Calculated properties

## Al2Cu2Sc (I4/mmm)
r2SCAN meta-GGA results
Fermi-level density of states: 0.45 per eV per atom

## Li4Tb3ErTe8 (R-3m)
r2SCAN+rVV10 shifted to the HSE06 gap results
remark: 4f levels left out
computed onset–gap separation (E_onset − E_gap): 1.26 eV
direct optical absorption onset E_onset at 10 μm⁻¹: 2.84 eV
α_direct at λ = 589 nm: 0.030 per μm
photovoltaic efficiency limit of a 0.5 μm film from direct optical transitions: 4.5 %

## NiPt3 (Pnma)
r2SCAN meta-GGA results
minimum Ni–Pt interatomic distance: 2.62 Å
nearest-neighbour spacing d(Pt–Pt): 2.70 Å

## Ag2AsBa8 (Cm)
r2SCAN meta-GGA results
4p orbital population per As atom (occupied states): 5.0
arsenic 4p band centre (filled states only, Fermi level at zero): -2.22 eV

## Na3NpCl6 (R-3)
r2SCAN+U results
E_above_hull: 39 meV atom⁻¹
density: 3.09 g cm⁻³

## B4FeNa3O9 (P21/m)
r2SCAN+U results
max. atomic-sphere spin moment m_s: 3.79 Bohr magnetons

## Mn2AlC (P63/mmc)
r2SCAN meta-GGA results
reflectance dip wavelength: 690 nm
reflectivity at the dip: 48 %

## PtRh3Sn2 (Pmc21)
r2SCAN meta-GGA results
Fermi-level density of states: 0.59 per eV per atom

## O6Sc2W (P42/mnm)
r2SCAN meta-GGA results
elastic constant C11: 258 GPa
elastic constant C12: 181 GPa
elastic constant C13: 131 GPa
elastic constant C33: 427 GPa
elastic constant C44: 90.1 GPa
elastic constant C66: 186 GPa

## Ba2HfO6Pu (R-3)
r2SCAN meta-GGA results
minimum Hf–O interatomic distance: 2.09 Å
minimum Pu–O interatomic distance: 2.22 Å
minimum Ba–O interatomic distance: 2.78 Å

## FeLaPdSb2 (P21/m)
r2SCAN meta-GGA results
Drude plasma frequency: 2.58 eV
v_F,rms: 3.75 ×10⁵ m/s
ρλ: 29.2 ×10⁻¹⁶ Ω m²
ω_p,min: 1.96 eV
maximum plasma energy ħω_p: 2.94 eV
figure of merit ρλ along the optimal transport axis: 22.4 ×10⁻¹⁶ Ω m²

## Hf2GaTe (Cmcm)
r2SCAN+rVV10 results
average imaginary part of the interband relative permittivity (800–2500 nm): 19